We ran DFT (r2SCAN) on a Ge dangling bond (backed by two Ge and one O) near the interface of HfO2 on Ge(001) (0.4 Å into the Ge from interface 2, the lower (001) face of Ge against HfO2, total charge 0, reaction: Ge-H + H′2 → Ge-H′ + HH′) (remark: one path at one site in one model; an end point may not be fully relaxed; more than one step, with one saddle converged; not checked against measurements) and found that its transition-state energy relative to the isolated neutral passivated site and gas-phase H2 is 1.18 eV.